Crystal & System & Functional & Remark & ΔE_seg (reference: same defect in bulk RhAl, negative = segregation favored) [eV] \\
\hline
in-plane migration of the substitutional P plus Al-site vacancy pair along the Σ3 (112)[1-10] symmetric tilt boundary of RhAl with the CsCl structure & - & RPBE & not checked against measurements & -0.34 \\
diffusion of the interstitial C along the coincidence interface of RhAl(110) with O-terminated α-quartz SiO2(0001) & 10:6 lattice match, 0° rotation, strains of 0.9% and -1.1% in SiO2 & RPBE & the same calculation in r2SCAN missed its lab check; an idealized interface; metastable, as the host can rebuild around the defect & -3.60 \\